{"compound": "the reaction Mo(NH2)Cp2* + H* → Mo(NH2)(Cp)* + CpH* on Mo/N-terminated β-Mo2N(001)", "method": "harmonic transition-state theory on optB88-vdW//rev-vdW-DF2", "remark": "the same calculation in rev-vdW-DF2 missed its lab check on barriers; an adsorbate's ring lies on the surface, and has nearly left its metal; only an estimate, as no saddle converged", "lg(kf/s⁻¹) at 200 °C, site-normalised, unit coverages": -7.4, "lg(kf/s⁻¹) at 300 °C, site-normalised, unit coverages": -3.9, "lg(kf/s⁻¹) at 400 °C, site-normalised, unit coverages": -1.4}
{"compound": "SiF* + * → F* + Si* on Ir(100), with * a surface site", "method": "harmonic transition-state theory on RPBE//rev-vdW-DF2", "lg(k_fwd/s⁻¹) at 200 °C": -12.6, "lg(k_fwd/s⁻¹) at 300 °C": -8.1, "lg(k_fwd/s⁻¹) at 400 °C": -5.0, "log10 of the reverse rate coefficient in s⁻¹ per surface site at 300 °C, for unit coverages of the reacting species": 8.2}
{"compound": "cleavage of fluorine from surface-bound Al(C2H5)F2, with Al(C2H5)F and F both staying adsorbed, on Ni2Al3(10-11) terminated by aluminum", "method": "harmonic transition-state theory on optB88-vdW//rev-vdW-DF2", "remark": "the same calculation in rev-vdW-DF2 missed its lab check on barriers", "lg(k_fwd/s⁻¹) at 200 °C": 7.8, "lg(k_fwd/s⁻¹) at 300 °C": 8.8, "lg(k_fwd/s⁻¹) at 400 °C": 9.5, "log10 of the reverse rate coefficient in s⁻¹ per surface site at 300 °C, for unit coverages of the reacting species": 12.1, "base-10 logarithm of the reactive sticking coefficient at 300 °C": 0.0}
{"compound": "reaction Rh(C2H4)2(Cp)* → Rh(C2H4)2* + (Cp)* on Rh(211) precovered with 11.2 H per nm²", "system": "lateral cell area: 1.78 nm²", "method": "harmonic transition-state theory on r2SCAN+rVV10//rev-vdW-DF2", "remark": "the same calculation in rev-vdW-DF2 missed its lab check on clean surfaces' barriers; an adsorbate's ring lies on the surface, and has nearly left its metal; an adsorbed state may be short-lived; no saddle, as the path falls straight to the products; the slab's lower magnetic state isn't used; may be too fast, as any rise to the separated fragments isn't counted", "lg(k_fwd/s⁻¹) at 200 °C": 12.5, "lg(k_fwd/s⁻¹) at 300 °C": 12.6, "lg(k_fwd/s⁻¹) at 400 °C": 12.8}
{"compound": "reaction MoCp(CO)(NO)* → Mo(CO)(NO)* + (Cp)* on Mo(111)", "method": "harmonic transition-state theory on RPBE//rev-vdW-DF2", "remark": "DFT didn't follow the whole path", "lg(k_fwd/s⁻¹) at 200 °C": -1.8, "lg(k_fwd/s⁻¹) at 300 °C": 0.8, "lg(k_fwd/s⁻¹) at 400 °C": 2.7, "log10 of the reverse rate coefficient in s⁻¹ per surface site at 300 °C, for unit coverages of the reacting species": -0.3}
{"compound": "the reaction CuCl* + H* → Cu* + HCl* on Al-terminated θ-CuAl2(001) precovered with 19.2 H per nm²", "system": "1.46 nm² cell", "method": "harmonic transition-state theory on RPBE//rev-vdW-DF2", "remark": "the surface itself rearranges; the layer rearranges into a higher form than its reference, and a lower one may exist", "lg(kf/s⁻¹) at 200 °C, site-normalised, unit coverages": -10.2, "lg(kf/s⁻¹) at 300 °C, site-normalised, unit coverages": -6.1, "lg(kf/s⁻¹) at 400 °C, site-normalised, unit coverages": -3.3, "log10 of the reverse rate coefficient in s⁻¹ per surface site at 300 °C, for unit coverages of the reacting species": -0.4}
{"compound": "splitting of surface-bound HI into adsorbed hydrogen and iodine atoms on Si-terminated CoSi2(111)", "method": "harmonic transition-state theory on RPBE//rev-vdW-DF2", "remark": "probably too high; no saddle, as the path falls straight to the products", "lg(k_fwd/s⁻¹) at 200 °C": 12.7, "lg(k_fwd/s⁻¹) at 300 °C": 12.9, "lg(k_fwd/s⁻¹) at 400 °C": 13.0, "log10 of the reverse rate coefficient in s⁻¹ per surface site at 300 °C, for unit coverages of the reacting species": 2.7, "base-10 logarithm of the reactive sticking coefficient at 300 °C": -2.5}
{"compound": "dissociation of adsorbed Ru(acac)3 into adsorbed Ru(CH3C(O)CHC(CH2)O)(acac)2 and adsorbed H on Ru(10-11)", "system": "acac: acetylacetonate", "method": "harmonic transition-state theory on RPBE//rev-vdW-DF2", "remark": "close to its periodic image, so may depend on the cell's size", "lg(k_fwd/s⁻¹) at 200 °C": 12.0, "lg(k_fwd/s⁻¹) at 300 °C": 12.1, "lg(k_fwd/s⁻¹) at 400 °C": 12.2, "log10 of the reverse rate coefficient in s⁻¹ per surface site at 300 °C, for unit coverages of the reacting species": 6.2, "base-10 logarithm of the reactive sticking coefficient at 300 °C": -4.4}
{"compound": "SiCl4(ads) → SiCl3(ads) + Cl(ads) on acac-precovered (1.9 nm⁻²) Ni/Si-terminated NiSi(111)", "system": "1.54 nm² cell, acac: acetylacetonate", "method": "harmonic transition-state theory on rev-vdW-DF2", "remark": "this method missed its lab check on clean surfaces' barriers; the barrier may be too low, as DFT didn't follow the whole path; may be too fast, as any rise to the separated fragments isn't counted", "lg(k_fwd/s⁻¹) at 200 °C": 4.9, "lg(k_fwd/s⁻¹) at 300 °C": 6.4, "lg(k_fwd/s⁻¹) at 400 °C": 7.4, "base-10 logarithm of the reaction probability per incident gas molecule at 300 °C, if not blocked by the layer": -5.2}
{"compound": "MoCl4* → MoCl3* + Cl* on the Si-terminated tetragonal MoSi2(112) surface with 6.5 CH3/nm² preadsorbed", "system": "lateral cell area: 1.24 nm²", "method": "harmonic transition-state theory on rev-vdW-DF2", "remark": "this method missed its lab check on clean surfaces' barriers; the surface itself rearranges; the layer rearranges into a higher form than its reference, and a lower one may exist; the layer has a lower arrangement that the search missed; may include a further rebuilding of the surface; may be too fast, as any rise to the separated fragments isn't counted", "lg(k_fwd/s⁻¹) at 200 °C": 9.1, "lg(k_fwd/s⁻¹) at 300 °C": 9.7, "lg(k_fwd/s⁻¹) at 400 °C": 10.2}
{"compound": "dissociation of adsorbed CHCHCHCHC into adsorbed CCHCHCHC and H on Pt(111)", "method": "harmonic transition-state theory on RPBE//rev-vdW-DF2", "lg(k_fwd/s⁻¹) at 200 °C": 8.7, "lg(k_fwd/s⁻¹) at 300 °C": 9.6, "lg(k_fwd/s⁻¹) at 400 °C": 10.2, "log10 of the reverse rate coefficient in s⁻¹ per surface site at 300 °C, for unit coverages of the reacting species": 4.0}
{"compound": "the reaction NiCp(NO)* → Ni(NO)* + (Cp)* on Al/Ni-terminated NiAl(110) precovered with 12.8 Al per nm²", "system": "0.94 nm² cell", "method": "harmonic transition-state theory on rev-vdW-DF2", "remark": "this method missed its lab check on clean surfaces' barriers; the surface itself rearranges; may be too fast, as any rise to the separated fragments isn't counted", "lg(k_fwd/s⁻¹) at 200 °C": 12.6, "lg(k_fwd/s⁻¹) at 300 °C": 12.6, "lg(k_fwd/s⁻¹) at 400 °C": 12.6, "base-10 logarithm of the reactive sticking coefficient at 300 °C": 0.0}
{"compound": "reaction HfCp(NH)* → Hf(Cp)* + NH* on Hf/N-terminated HfN(100)", "method": "harmonic transition-state theory on optB88-vdW//rev-vdW-DF2", "remark": "the same calculation in rev-vdW-DF2 missed its lab check on barriers", "lg(k_fwd/s⁻¹) at 200 °C": -12.3, "lg(k_fwd/s⁻¹) at 300 °C": -7.9, "lg(k_fwd/s⁻¹) at 400 °C": -4.8, "log10 of the reverse rate coefficient in s⁻¹ per surface site at 300 °C, for unit coverages of the reacting species": 9.1}
{"compound": "reaction Al(hfac)(CH3)2* → Al(hfac)(CH3)* + CH3* on Al/Cu-terminated η2-CuAl(001) (axes b < c < a)", "system": "hfac: hexafluoroacetylacetonate", "method": "harmonic transition-state theory on rev-vdW-DF2", "remark": "this method missed its lab check on barriers", "lg(k_fwd/s⁻¹) at 200 °C": 6.7, "lg(k_fwd/s⁻¹) at 300 °C": 7.8, "lg(k_fwd/s⁻¹) at 400 °C": 8.6, "log10 of the reverse rate coefficient in s⁻¹ per surface site at 300 °C, for unit coverages of the reacting species": 1.8, "base-10 logarithm of the reactive sticking coefficient at 300 °C": 0.0}
{"compound": "reaction Co(acac)3* → Co(CH3C(O)CHC(CH2)O)(acac)2* + H* on Co/Si-terminated CoSi(100) precovered with 1.3 acac per nm²", "system": "1.56 nm² cell, acac: acetylacetonate", "method": "harmonic transition-state theory on optB88-vdW//rev-vdW-DF2", "remark": "the same calculation in rev-vdW-DF2 missed its lab check on clean surfaces' barriers; may be too fast, as any rise to the separated fragments isn't counted", "lg(k_fwd/s⁻¹) at 200 °C": 1.8, "lg(k_fwd/s⁻¹) at 300 °C": 3.0, "lg(k_fwd/s⁻¹) at 400 °C": 3.9}